Ge8Se2TeS5 (space group Cm) was studied in rVV10, where its E_mix (ref. Ge4SeTe3 and Ge4SeS3, both Pm) equals 16.48 meV atom⁻¹.